DFT results

When Sc substituting for C in 4H-SiC (4H polytype, Sc on the hexagonal C site and relaxed off it, resembling an interstitial next to a vacancy, q = +3, 2 unpaired electrons, carrier scattering excluded, 1e20 defects/cm³, T = 300 K, relaxation-time approximation) is calculated with r2SCAN + T-matrix and Boltzmann transport (remark: this method missed its lab check on dopants that give free carriers; the defect's scattering is probably a little low; leaves out scattering by the defect's spin or reorientation), the phonon frequency at 50% thermal conductivity accumulation is 2.1 THz and the mean free path below which phonons carry 50% of the heat is 2300 nm.
When a Ni interstitial in bixbyite In₂O₃ (RTA at 300 K, q = +2, S = 2/2, n_def = 1×10²⁰ cm⁻³, without phonon–carrier scattering) is calculated with HSE06 (partly with r2SCAN force constants) + T-matrix and Boltzmann transport (remark: the same calculation in r2SCAN missed its lab check on dopants that give free carriers; the defect's scattering is probably a little low; leaves out scattering by the defect's spin or reorientation), the phonon frequency at 50% thermal conductivity accumulation is 1.3 THz and the mean free path below which phonons carry 50% of the heat is 140 nm.
When an Al interstitial in MgO in Fm-3m (+1 charge state, 1 × 10²⁰ defects per cm³, at 300 K within the relaxation time approximation, excluding scattering by free carriers) is calculated with PBEsol (partly with r2SCAN force constants) + T-matrix and Boltzmann transport (remark: the same calculation in r2SCAN missed its lab check on dopants that give free carriers; the defect's scattering is probably a little low), the phonon frequency at 50% thermal conductivity accumulation is 5.3 THz and the mean free path below which phonons carry 50% of the heat is 18 nm.
We ran PBEsol (partly with r2SCAN force constants) + T-matrix and Boltzmann transport on zinc vacancies in ZnTe in F-43m (-2 charge state, 1 × 10²⁰ defects per cm³, at 300 K within the relaxation time approximation, excluding scattering by free carriers) (remark: the same calculation in r2SCAN missed its lab check on dopants that give free carriers; the defect's scattering is probably a little low; a lower structure may have been missed; this charge state may not be the stable one) and found that its phonon frequency at 50% thermal conductivity accumulation is 0.84 THz and its mean free path below which phonons carry 50% of the heat is 330 nm.
We ran PBEsol (partly with r2SCAN force constants) + T-matrix and Boltzmann transport on As on O's site in alpha-Ga2O3 in R-3c (charge +5, As relaxed off the site, like an interstitial beside a vacancy, no free-carrier scattering, 1e20 defects/cm³, 300 K, relaxation-time approximation) (remark: the same calculation in r2SCAN missed its lab check on dopants that give free carriers; the defect's scattering is probably a little low) and found that its phonon frequency at 50% thermal conductivity accumulation is 2.5 THz and its mean free path below which phonons carry 50% of the heat is 22 nm.
When Te at a substitutional site in c-Si (neutral defects, 1 × 10²⁰ cm⁻³, 300 K, RTA) is calculated with HSE06 (partly with r2SCAN force constants) + T-matrix and Boltzmann transport (remark: the same calculation in r2SCAN missed its lab check; rough, as its electronic state depends on the k-points; the force constants are rough), the phonon frequency at 50% thermal conductivity accumulation is 1.3 THz and the mean free path below which phonons carry 50% of the heat is 970 nm.